DFT results

## β-trisilicon tetranitride, Al_Si–Va_N pair, charge +1, spin 1/2, on the N site with 3 Si at a mean 1.73 Å, about Cs symmetry, nucleus: Si with 4 N at 1.72 to 1.76 Å, 2.97 Å from the atom with the most spin, mean of 2 alike
DD-PBE0 on HSE06 geometries results
remark: this charge is never the stable one; the isotropic part lacks core polarization
isotropic ²⁹Si hyperfine coupling a: -6.88 MHz
axial ²⁹Si hyperfine coupling b (A∥ = a + 2b): -0.46 MHz

## B1 magnesium monoxide, diffusion of O-site C via O vacancies, path: the lowest for long-range travel, charge 0
GGA-PBEsol results
remark: a change of spin could lower the barrier; the supercell may bias an open shell's anisotropy; not checked against measurements
slope of the migration barrier with tensile biaxial strain in the (001) plane (minimum over orientations): -183 meV/%
slope of the migration barrier with tensile biaxial strain in the (001) plane (maximum over orientations): -96 meV/%
slope of the migration barrier with tensile strain under uniaxial stress along [110] (minimum over orientations): -145 meV/%
slope of the migration barrier with tensile strain under uniaxial stress along [110] (maximum over orientations): -17 meV/%